Computed values

1. CuAsO4 (I4_1md, tetragonal), (110)-oriented surface, 6.7 Å thin film: v2-sregTM ionisation energy 7.72 eV